1. complex of one oxygen vacancy and 2 additional hydrogen atoms near the boundary between an amorphous Al<sub>2</sub>O<sub>3</sub> film and bixbyite-phase In<sub>2</sub>O<sub>3</sub>(001), 1.2 Å from interface 1 on the amorphous Al<sub>2</sub>O<sub>3</sub> side: HSE (remark: one site in one model; shallow levels aren't counted; the passivant doesn't stay bonded at the defect; includes a wider rearrangement of the stack; its depth differs with its charge) stable charge across the gap of bixbyite In2O3 4 e